DFT results

compound	symmetry	case	functional	remark	energy of formation [eV]
Au2In2SnBi	R3m	neutral Bi-on-In antisite (4-fold site), 24-atom cell, from the pure elements	HSE06	doubtful: it includes the strain energy of another functional's geometry	0.71
Y2CS	R-3m	neutral Cu interstitial, pure-element reservoirs, 28-atom supercell	PET-OMat-S (machine-learned potential)	-	2.12